Computed values

Calculations on the band of the antisymmetric Hf-O stretch of O bonded to three Hf and Mo (one mode per cell) at the reacting site after the step MoCl5 → MoCl4* + Cl* on adsorbate-free monoclinic HfO2(-111) (in-plane cell area of 1.3 nm²) with DFT-PBEsol (remark: the product may have lower forms) yield a ⟨d⟩ of the stretching bonds of 2.129 angstrom.
Calculations on the band of the antisymmetric N-C stretch of CH3 bonded to N (mixed with the rock of CH3 bonded to N; one mode per cell) at the reacting site before the step NMe2* → MeN=CH2* + H* (earlier: NMe2 is adsorbed alone) on bare Ru(0001) (1.0 nm² cell) with DFT-PBEsol yield a ⟨d⟩ of the stretching bonds of 1.458 angstrom.
Calculations on the band of the O-H stretch of OH bonded to Ga (one mode per cell) at the reacting site after the step O-Si(SiCl3)Cl2* + H2O → O-Si(SiCl3)Cl(OH)* + HCl (earlier: Si2Cl6 binds at O-H and loses Cl as HCl; SiCl3 = trichlorosilyl) on amorphous InGaZnO4 with a surface OH density of 6.9 nm⁻² (in-plane cell area of 1.2 nm²) with DFT-PBEsol (remark: one small patch, and a learned potential made the glass; another conformer than in r2SCAN+rVV10; the product may have lower forms) yield a ⟨d⟩ of the stretching bonds of 0.973 angstrom.
With DFT-PBEsol, we obtain for the band of the O-H stretch of OH bonded to Si (one mode per cell) at the reacting site after the step Sn-O-H* + HfCl4 → Sn-O-HfCl3* + HCl (earlier: SnCl4 binds at O-H and loses Cl as HCl, then H2O replaces the grafted group's Cl with OH, releasing HCl (three times)) on alpha-cristobalite SiO2 (101) surface carrying 4.9 × 10¹⁴ single silanols/cm² (in-plane cell area of 1.6 nm²) (remark: the product may have lower forms) a ⟨d⟩ of the stretching bonds of 0.976 angstrom.
With DFT-PBEsol, we obtain for the band of the symmetric Ge-H stretch of GeH2 bonded to two Ge (one mode per cell) at the reacting site after the step Ge2H6(g) → Ge2H5* + H* (at the two atoms of one dimer (bare Ge and bare Ge)) on clean, 2×1-reconstructed (001) face of silicon (in-plane cell area of 2.4 nm²) (remark: the product may have lower forms) a ⟨d⟩ of the stretching bonds of 1.541 angstrom.
With rev-vdW-DF2, we obtain for the band of the C-H stretch of CH3 bonded to N (one mode per cell) at the reacting site before the step N-Hf(NH2)(NEtMe)2* + NH3 → N-Hf(NH2)2(NEtMe)* + HNEtMe (earlier: Hf(NEtMe)4 binds at N-H and loses NEtMe as HNEtMe, then NH3 replaces the grafted group's NEtMe with NH2, releasing HNEtMe) on β-Si3N4(0001) with NH2 and NH coverages of 6.0 and 6.0 nm⁻² (in-plane cell area of 1.5 nm²) a ⟨d⟩ of the stretching bonds of 1.102 angstrom.
Calculations on the band of the C-H stretch of CH3 bonded to Mo and Si (the 3rd highest in wavenumber of 3 such; one mode per cell) at the reacting site before the step F* + SiMe3* → SiMe3F (earlier: SiMe3F dissociates at its bond to F) on bare Mo(110) (1.1 nm² cell) with r2SCAN+rVV10 yield a ⟨d⟩ of the stretching bonds of 1.128 angstrom and a longitudinal Cartesian force constant between the bonded atoms of 20.9 eV/Å².
With r2SCAN+rVV10, we obtain for the band of the C-C stretch of CH3 bonded to C (mixed with the N-C stretch of CH3 bonded to N; the highest in wavenumber of 3 such; one mode per cell) at the reacting site after the step O-H* + Hf(NEtMe)4 → O-Hf(NEtMe)3* + HNEtMe on (2×1)-reconstructed Ge(100) surface with each dimer capped by one OH and one H and all OH on the same side of the row (in-plane cell area of 1.3 nm²) (remark: the product may have lower forms) a ⟨d⟩ of the stretching bonds of 1.515 angstrom, a longitudinal Cartesian force constant between the bonded atoms of 19.4 eV/Å² and a relative weight of the specified vibration in the band of 45 %.
With r2SCAN+rVV10, we obtain for the band of the C-H stretch of CH bonded to two C and Ir (2 modes per cell) at the reacting site after the step Pt(MeCp)Me3 → Pt(MeCp)Me2* + Me* on clean Ir(111) (in-plane cell area of 1.0 nm²) (remark: other bonds also changed, which the equation doesn't show; the product may have lower forms) a ⟨d⟩ of the stretching bonds of 1.096 angstrom and a longitudinal Cartesian force constant between the bonded atoms of 29.5 eV/Å².
With r2SCAN+rVV10, we obtain for the band of the symmetric Al-Mo stretch of Mo bonded to four Al, two Cl and O (mixed with the motion of the slab's own bonds; Mo-Cl stretch of Cl bonded to Mo; one mode per cell) at the reacting site after the step MoO2Cl2 → MoOCl2* + O* on clean Al(111) (in-plane cell area of 1.1 nm²) (remark: the product may have lower forms) a ⟨d⟩ of the stretching bonds of 2.614 angstrom and a longitudinal Cartesian force constant between the bonded atoms of 4.8 eV/Å².
Calculations on the band of the O-H stretch of OH bonded to two Al (the higher in wavenumber of 2 such; 2 modes per cell) at the reacting site before the step O-H* + RuCp2 → O-Ru(C5H5)* + CpH on hydroxylated α-Al2O3(0001), with 15.3 bridging OH per nm² (1.4 nm² cell) with DFT-PBEsol yield a ⟨d⟩ of the stretching bonds of 0.968 angstrom.